Simulation summary

S diffusion in bulk Cu was studied in GGA-PBEsol (remark: the same calculation in r2SCAN missed its lab check), where its activation energy for diffusion (including any defect formation energy) equals 1.61 eV.

Within RPBE, C diffusion in bulk Rh (remark: the same calculation in r2SCAN missed its lab check) is found to have an activation energy for diffusion (including any defect formation energy) of 1.54 eV.

C diffusion in bulk hcp Ru was studied in GGA-PBEsol (remark: the same calculation in r2SCAN missed its lab check), where its activation energy for diffusion (including any defect formation energy) equals 1.58 eV.

Ir self-diffusion in bulk Ir was studied in GGA-PBEsol (remark: the same calculation in r2SCAN missed its lab check), where its activation energy for diffusion (including any defect formation energy) equals 4.70 eV.

Within r2SCAN meta-GGA, Mo self-diffusion along the Σ3 (112)[1-10] symmetric tilt grain boundary in bcc Mo (remark: this method missed its lab check) is found to have an activation energy for diffusion along [1-10] (including any defect formation energy) of 4.06 eV and an activation energy for diffusion along [11-1] (including any defect formation energy) of 3.82 eV.

Ti self-diffusion along the (11-21)[1-100] STGB in hcp Ti was studied in r2SCAN meta-GGA (remark: this method missed its lab check), where its activation energy for diffusion along [1-100] (including any defect formation energy) equals 1.90 eV and its activation energy for diffusion along [11-2-6] (including any defect formation energy) equals 1.90 eV.

Within RPBE, C diffusion in bulk bcc W (remark: the same calculation in r2SCAN missed its lab check) is found to have an activation energy for diffusion (including any defect formation energy) of 1.48 eV.

Zn diffusion in fcc Al (bulk) was studied in RPBE (remark: the same calculation in r2SCAN missed its lab check), where its activation energy for diffusion (including any defect formation energy) equals 1.17 eV.